First-principles data

Formula & Symmetry & Functional & Bulk modulus B [GPa] \\
\hline
Na2LiBrI2 & Cmcm & DFT (PBEsol) & 19 \\
Be₃Cd₂Zn₂S₇ & R3m, No. 160 & PET-OMAD-S (machine-learned potential) & 74 \\
Mg2Hg2Se3S & Pm & DFT (PBEsol) & 51 \\
Ga₂Al₃N₅ & R3m, No. 160 & DFT (PBEsol) & 196 \\
WCuPtNi & I-4m2 & PET-OMat-S (machine-learned potential) & 236 \\
Li₂TlAsBr₆ & R-3, No. 148 & PET-OMat-S (machine-learned potential) & 14 \\
MgSc₂Ag & Fm-3m, No. 225 & hybrid DFT (HSE06) & 66 \\
Zr₆C₃N₂ & C2/m, No. 12 & DFT (PBEsol) & 209 \\
Al₄PAs₂Sb & I-42m, No. 121 & PET-OMat-S (machine-learned potential) & 65 \\
Al5P3AsSb & R3m & DFT (PBEsol) & 75 \\
TiIrZnAl & F-43m, No. 216 & rVV10 & 164 \\
Au₄S₄I₃Br & P1, No. 1 & PET-MAD-S 1.6+D3(BJ) (machine-learned potential) & 23 \\
In6P5As & P-4m2 & GFN1-xTB (tight binding) & 65 \\
BaLa₂Ag₃ & P4/mmm, No. 123 & PET-OMat-S (machine-learned potential) & 36 \\
LaPdHgGa₂ & I-4m2, No. 119 & SevenNet-l3i5 (machine-learned potential) & 82 \\
Hf₂AlN & Immm, No. 71 & DFT (PBEsol) & 155 \\
Mg₂Zn₃CdSe₄Te₂ & P1, No. 1 & DFT (PBEsol) & 51 \\
Ga₃BN₂P₂ & P-4m2, No. 115 & PET-OMAD-S (machine-learned potential) & 140 \\
CaSnSSe & Pmm2, No. 25 & PET-OMat-S (machine-learned potential) & 42 \\
Ca₂ZnO₃ & Pnma, No. 62 & rigid-ion Morse (force field) & 114 \\
Gd₆TeO₁₂ & R-3, No. 148 & DFT (r2SCAN) & 149 \\
CaZnGe & F-43m & hybrid DFT (HSE06) & 52 \\
ZrTi₂AgN & P4/mmm, No. 123 & hybrid DFT (HSE06) & 174 \\
MgZrRhCu & F-43m, No. 216 & PET-OMat-S (machine-learned potential) & 118 \\